Computed values

[scalar-relativistic r²SCAN] an isolated pair of neutral Lu and Pb atoms, lowest electronic state found, relative to the separate atoms (remark: not checked against measurements; lacks spin-orbit coupling, which matters here): interatomic potential at 2 Å = 4.649 eV, interatomic potential at 2.2 Å = 0.857 eV, interatomic potential at 2.4 Å = -0.944 eV, interatomic potential at 2.6 Å = -1.712 eV